Q: What does rev-vdW-DF2 give for the decomposition of chemisorbed or physisorbed RuCl(CO) to surface-bound Ru(CO) and Cl on Al/Ru-terminated RuAl(110)?
A: The length of the breaking Ru-Cl bond in the transition state is 3.35 Å, the magnitude of the imaginary frequency at the transition state in the rigid-slab approximation is 80 cm⁻¹, the net Bader charge on the adsorbate in the activated complex is -1.32 e and the ΔE_ZPE‡ for the forward reaction is -0.01 eV.